DFT results

When Al1 B2 N3 (P3m1, no. 156) is calculated with PBE+D3(BJ), the cell length a is 2.692 Å, the length of lattice vector c is 19.50 Å, the theoretical density is 2.459 g/cm^3 and the mean NN distance is 1.593 Å.

We ran PBEsol on Ag6 Se5 Te1 (P3m1, no. 156) (uniaxial [0001] strain of -1.5%) and found that its cell length a is 4.316 Å, its length of lattice vector c is 18.40 Å, its theoretical density is 6.541 g/cm^3, its mean NN distance is 2.531 Å, its shortest Ag–neighbor distance in the first coordination shell is 2.546 Å and its longest Ag bond length in the first coordination shell is 2.696 Å.

When Bi1 Ni1 O5 Ti1 (P-1, no. 2) is calculated with PBE+U, the cell length a is 5.210 Å, the unit-cell edge length b is 6.982 Å and the length of lattice vector c is 7.082 Å.

We ran r2SCAN+rVV10 on Ga2 Ge2 Te5 (P-3m1, no. 164) (under biaxial strain of +1.2% in the (0001) plane) and found that its cell length a is 4.139 Å, its length of lattice vector c is 16.49 Å, its theoretical density is 6.261 g/cm^3, its mean NN distance is 2.825 Å, its shortest Te–neighbor distance in the first coordination shell is 2.729 Å and its longest Te bond length in the first coordination shell is 3.080 Å.

We ran PBEsol on Ge1 Mg2 O6 Ti1 (R3, no. 146) (uniaxial [0001] strain of +0.8%) and found that its cell length a is 5.009 Å, its length of lattice vector c is 13.88 Å, its theoretical density is 4.381 g/cm^3, its mean NN distance is 1.904 Å, its shortest Ge–neighbor distance in the first coordination shell is 1.854 Å and its longest Ge bond length in the first coordination shell is 1.995 Å.

In experiments on Ni2Si (θ (Ni2In type), P63/mmc) at ambient pressure, a = 3.805, c = 4.89 Å. In experiments on Ni2Si (θ, hexagonal, high-temperature, P63/mmc) at ambient pressure, the density is 7.91 g/cm³. We ran PBEsol on θ-Ni2Si (P63/mmc) (at 15 GPa) and found that its cell length a is 3.804 Å, its length of lattice vector c is 4.801 Å, its theoretical density is 8.031 g/cm^3, its mean NN distance is 2.264 Å, its shortest Si–neighbor distance in the first coordination shell is 2.196 Å and its longest Si bond length in the first coordination shell is 2.503 Å.

We ran PBE+U on Ag2 O5 Si1 V1 (P4/nmm, no. 129) and found that its cell length a is 6.523 Å and its length of lattice vector c is 5.520 Å.

We ran PBEsol on Te8 W1 Zr1 (P422, no. 89) and found that its cell length a is 6.478 Å, its length of lattice vector c is 6.881 Å, its theoretical density is 7.452 g/cm^3, its mean NN distance is 2.840 Å, its shortest Zr–neighbor distance in the first coordination shell is 2.944 Å and its longest Zr bond length in the first coordination shell is 2.944 Å.

When S3 Se1 Ta1 W1 (P3m1, no. 156) is calculated with PBE+D3(BJ), the cell length a is 3.256 Å, the length of lattice vector c is 12.23 Å, the theoretical density is 7.984 g/cm^3 and the mean NN distance is 2.458 Å.

We ran LDA on As2 Hf1 Os2 Ti1 (Amm2, no. 38) (under biaxial strain of +0.5% in the (100) plane) and found that its cell length a is 7.612 Å, its unit-cell edge length b is 11.22 Å, its length of lattice vector c is 6.462 Å, its theoretical density is 13.66 g/cm^3, its mean NN distance is 2.538 Å and its shortest As–neighbor distance in the first coordination shell is 2.458 Å.

In the lab, Fe1 La1 O3 (orthorhombic, Pnma) shows a density of 6.63 g/cm³. We ran PBEsol on Fe1 La1 O3 (R-3c, no. 167) (initialized in the R-3c phase) and found that its cell length a is 5.446 Å, its length of lattice vector c is 13.12 Å, its theoretical density is 7.177 g/cm^3, its mean NN distance is 2.038 Å and its shortest Fe nearest-neighbor distance is 1.933 Å.

When Ge1 O6 Si2 (C2, no. 5) (uniaxial [100] strain of +1.5%) is calculated with PBE, the cell length a is 8.943 Å, the unit-cell edge length b is 4.994 Å, the length of lattice vector c is 5.557 Å, the theoretical density is 3.008 g/cm^3 and the mean NN distance is 1.645 Å.

When Ge1 Mo1 Si1 (I4mm, no. 107) (uniaxial [001] strain of +1.5%) is calculated with PBEsol, the cell length a is 3.237 Å, the length of lattice vector c is 8.133 Å, the theoretical density is 7.667 g/cm^3, the mean NN distance is 2.629 Å, the shortest Mo–neighbor distance in the first coordination shell is 2.620 Å and the longest Mo bond length in the first coordination shell is 2.790 Å.

When Al1 N3 Sc1 Y1 (P3m1, no. 156) is calculated with PBEsol, the cell length a is 3.180 Å, the length of lattice vector c is 7.701 Å, the theoretical density is 4.996 g/cm^3, the mean NN distance is 2.209 Å, the shortest Al–neighbor distance in the first coordination shell is 2.141 Å and the longest Al bond length in the first coordination shell is 2.156 Å.

When TiPtSiGe (Pmn21) is calculated with r2SCAN, the cell length a is 3.598 Å, the unit-cell edge length b is 5.564 Å, the length of lattice vector c is 6.364 Å, the theoretical density is 8.957 g/cm^3, the mean NN distance is 2.554 Å and the shortest Ge–neighbor distance in the first coordination shell is 2.558 Å.

We ran PBE on Cd1 Mg1 O5 Zn3 (R3m, no. 160) (under biaxial strain of -1.5% in the (10-10) plane) and found that its cell length a is 3.354 Å, its length of lattice vector c is 40.72 Å, its theoretical density is 5.270 g/cm^3, its mean NN distance is 1.998 Å, its shortest Cd–neighbor distance in the first coordination shell is 2.163 Å and its longest Cd bond length in the first coordination shell is 2.218 Å.